First-principles data

Within r²SCAN, interstitial Ar (Ar_i) diffusion in TiSi (Pnma, No. 62) (remark: not checked against measurements; the small cell strains the interstitial, raising its energy; the small cell strains the saddle, raising its energy; one hop wasn't confirmed by a DFT saddle, so a barrier may be higher) is found to have an activation energy for migration along [010] neglecting zero-point energy of 1.37 eV and a ZPE-corrected diffusion barrier along [010] of 1.36 eV.
Cl migration by the interstitial mechanism in IrSi (Pnma) was studied in RPBE on rescaled r2SCAN geometries (remark: not checked against measurements; the small cell strains the interstitial, raising its energy; the small cell strains the saddle, raising its energy), where its activation energy for migration along [010] neglecting zero-point energy equals 0.94 eV and its migration energy Em along [010] including r2SCAN ZPE equals 0.91 eV.